Simulation summary

SrGa4O7(31-1) surface (C2/c, No. 15), terminated by O over GaO, from the bulk band edges | HSE06 | ionization potential (IP) 7.88 eV
delafossite LuAgO2(01-15) surface, terminated by a half layer of Ag over O, from the bulk band edges | r²SCAN | ionization potential (IP) 5.03 eV
MgCd4Se5 (R3m), (11-20) surface, ending in MgCd4Se5 over MgCd4Se5, from the bulk band edges | HSE06 | ionization potential (IP) 6.30 eV
Ag2BeSiTe4(001) surface (I-4, No. 82), terminated by a half layer of AgBe over 2 Te, from the bulk band edges | HSE06 | ionization potential (IP) 5.74 eV
Ag2CdGeTeSe3 (Cm), (111) surface, ending in Se over Ge, Se and Ag, from the bulk band edges | HSE06 | ionization potential (IP) 5.56 eV
La2Zn2O5 (Pnma), (100) surface, ending in 2 O over O, from the bulk band edges | r²SCAN | ionization potential (IP) 4.42 eV
Sr3MoO6(21-34) surface (R-3, No. 148), terminated by Sr over SrO6, Sr and 2 Mo, from the bulk band edges | r²SCAN | ionization potential (IP) 5.00 eV
Au3SnP7 (P21/m), (001) surface, ending in 3 Au over 3 P, from the bulk band edges | HSE06 | ionization potential (IP) 4.72 eV
LaY2TaO7(110) surface (Cmcm, No. 63), terminated by a half layer of O over 2 O and Y, from the bulk band edges | r²SCAN | ionization potential (IP) 6.38 eV
SrAgBiSe3(100) surface (P21/m, No. 11), terminated by Ag over Se, from the bulk band edges | r²SCAN+rVV10 | ionization potential (IP) 5.13 eV
Si2BAs(112) surface (I-42d, No. 122), terminated by Si over Si and BAs, from the bulk band edges | HSE06 | ionization potential (IP) 5.48 eV
Cu2ZnSiSe2S2(010) surface (Fmm2, No. 42), terminated by a half layer of Cu over Se, from the bulk band edges | HSE06 | ionization potential (IP) 6.00 eV
TlF3 (Pnma), (010) surface, ending in F over TlF, from the bulk band edges | r²SCAN | ionization potential (IP) 10.10 eV
TbN (Fm-3m), (100) surface, ending in TbN over TbN, from the bulk band edges | HSE06 (remark: 4f levels left out) | ionization potential (IP) 3.68 eV
57R-SiC (R3m), (01-12) surface, ending in C (out of Si4C4) over SiC (out of Si3C3), half a plane of Si4C4, half a plane of Si4C4, Si4C4, Si3C3 (out of Si4C4) and Si3C3, from the bulk band edges | r²SCAN | ionization potential (IP) 5.98 eV; vs measured: SiC (cubic, F-43m): ionisation energy = 7 eV (photoemission threshold)
CaBiCuSe3(100) surface (P21/m, No. 11), terminated by Cu over Se, from the bulk band edges | HSE06 | ionization potential (IP) 5.05 eV